DFT results

When the reaction Ru(hfac)2(CO)* → Ru(hfac)(CO)* + hfac* on Ru(0001) (hfac: hexafluoroacetylacetonate) is calculated with optB88-vdW//rev-vdW-DF2 (remark: the same calculation in rev-vdW-DF2 missed its lab check; the saddle has no imaginary mode on a rigid slab), the barrier height from the adsorbed reactant to the transition state is 1.00 eV.